{"compound": "orthorhombic diniobium carbide", "space_group": "Pnma", "system": "[010] axis strained uniaxially by -0.8%", "method": "DFT-PBE", "calculated band gap [eV]": 0.00, "measured": "unstrained NbC0.5 (alloy, orthorhombic): band gap 0 eV (a metal, no gap)"}
{"compound": "HfSi2C2Sn", "space_group": "Imm2", "method": "DFT-PBEsol", "D(E) averaged from about 0.2 eV below to about 0.2 eV above E_F [states/eV per atom]": 0.197}
{"compound": "TaIrCo2", "space_group": "P4/mmm", "method": "DFT (LDA)", "remark": "without LO-TO splitting", "maximum zone-center phonon frequency (no LO-TO splitting) [cm^-1]": 249}
{"compound": "orthorhombic Sn2S3Se", "space_group": "Pmc21", "system": "[010] axis strained uniaxially by -1.2%", "method": "PBE+D3(BJ)", "E(ε) − E(0) [meV/atom]": 1.249, "uniaxial stress (+ tensile, − compressive) [GPa]": -1.353}
{"compound": "hexagonal GaInCu2Co2", "space_group": "P-6m2", "method": "MACE-MPA-0 (machine-learned potential)", "compression modulus [GPa]": 133}
{"compound": "orthorhombic WNb", "space_group": "Cmmm", "system": "[010] axis strained uniaxially by -1.5%", "method": "DFT-PBE", "atomic volume [Å³/atom]": 16.9}
{"compound": "hexagonal Mo5W2N7", "space_group": "P-6m2", "method": "LAK", "D(E) averaged from about 0.4 eV below to about 0.4 eV above E_F [states/eV per atom]": 0.553}
{"compound": "fluorite-type tin dioxide", "space_group": "Fm-3m", "system": "same cell size and shape as ZrO2", "method": "DFT-PBE", "remark": "without LO-TO splitting", "maximum zone-center phonon frequency (no LO-TO splitting) [cm^-1]": 523, "measured": "unstrained SnO2 (rutile, P42/mnm): highest zone-centre phonon 782 cm⁻¹ (single crystal, B2g)"}
{"compound": "trigonal Si6GeC5", "space_group": "P31m", "system": "[11-20] axis strained uniaxially by +3%", "method": "DFT (r2SCAN)", "a-axis length [Å]": 5.576, "lattice parameter c [Å]": 5.264, "crystallographic density D_x [g/cm³]": 3.469, "average nearest-neighbour interatomic distance [Å]": 1.945, "shortest Si nearest-neighbour distance [Å]": 1.881, "longest center-to-vertex distance in the Si coordination polyhedron [Å]": 2.029}
{"compound": "ScInNb2O8", "space_group": "P2", "method": "MACE-MPA-0 (machine-learned potential)", "compression modulus [GPa]": 156}
{"compound": "orthorhombic Ti2HfPb3O9", "space_group": "Cmmm", "method": "optB88-vdW", "remark": "doubtful: it includes the strain energy of another functional's geometry", "enthalpy of formation [eV atom⁻¹]": -2.69}
{"compound": "orthorhombic HZO", "space_group": "Pmmn", "system": "+6.75% shear deformation between [100] and [001]", "method": "DFT-PBEsol", "E(ε) − E(0) [meV/atom]": 4.452, "shearing stress (τ) [GPa]": 1.795}
{"compound": "trigonal MoWN2", "space_group": "P3m1", "method": "PET-OMAD-S (machine-learned potential)", "polycrystalline shear modulus in the Voigt-Reuss-Hill approximation [GPa]": 188.5, "Hill-averaged Young's modulus [GPa]": 481.1, "elastic tensor component C11 [GPa]": 562.1, "elastic tensor component C12 [GPa]": 233.6, "elastic tensor component C13 [GPa]": 242.3, "elastic tensor component C33 [GPa]": 671.1}
{"compound": "orthorhombic Nb2HfPb3O9", "space_group": "Cmmm", "system": "biaxial ε_∥ = +2%, (100) plane", "method": "DFT-PBE", "D(E) averaged from about 0.4 eV below to about 0.4 eV above E_F [states/eV per atom]": 0.309}
{"compound": "cubic PtLi2Sb", "space_group": "F-43m", "method": "DFT-PBEsol", "calculated band gap [eV]": 0.00}
{"compound": "L10 FeNi", "system": "[100] axis strained uniaxially by +0.5%", "method": "DFT-PBE", "D(E) averaged from about 0.2 eV below to about 0.2 eV above E_F [states/eV per atom]": 0.637, "average Fermi velocity [10⁵ m/s]": 4.511, "spin polarisation of the electronic states near the Fermi level [%]": -47.79, "max. atomic spin moment m_s [Bohr magnetons]": 2.654, "E(ε) − E(0) [meV/atom]": 0.214, "uniaxial stress (+ tensile, − compressive) [GPa]": 1.503, "measured": "unstrained Fe0.5Ni0.5 (alloy, Fm-3m): ordered moment 2.6 μB (for Fe, neutron diffraction and magnetometry)"}